{"compound": "aluminum gold oxide AlAu3O6", "space_group": "C2/m", "system": "uniaxial strain ∥ [010]: +1%", "method": "HSE", "lattice constant b [Å]": 6.161, "lattice constant c [Å]": 4.402, "density [g/cm³]": 9.662, "mean distance to the nearest neighbour [Å]": 1.932, "shortest distance from Al to its first shell of neighbours [Å]": 1.899, "longest distance from Al to its first shell of neighbours [Å]": 1.949}
{"compound": "intermetallic Y2TaCo2", "space_group": "Immm", "system": "+3% (001) biaxial strain", "method": "r²SCAN", "lattice constant b [Å]": 5.649, "lattice constant c [Å]": 8.912, "density [g/cm³]": 8.010, "strain normal to the (001) plane [%]": -2.926}
{"compound": "CdAuF5", "space_group": "P-1", "method": "GGA-PBEsol", "remark": "doubtful", "lattice constant b [Å]": 5.066}
{"compound": "BiSeI", "space_group": "P2_1/m", "lab value": "BiSeI (Pnma): density 7.16 g/cm³ (298 K, X-ray)", "method": "HSE06+D3", "lattice constant b [Å]": 4.231, "lattice constant c [Å]": 7.535, "density [g/cm³]": 6.260, "mean distance to the nearest neighbour [Å]": 2.931, "β of the conventional cell [°]": 92.70}